Computed values

crystal	space group	case	theory	result
YScGa	P4/nmm	neutral antisite gallium on the scandium sublattice, 24-atom host supercell	GAM	N(E) within ~0.4 eV of E_F 1.237 states/eV per atom
CuTi₄InSe₈	I4̄m2	neutral antisite indium on the titanium sublattice, 28-atom host supercell	GGA-PBEsol	N(E) within ~0.4 eV of E_F 0.512 states/eV per atom; electron spin polarization in an energy window around E_F 27.84 %; total spin magnetic moment of the cell 3.873 μ_B; largest single-site spin moment (m_max) 0.601 μ_B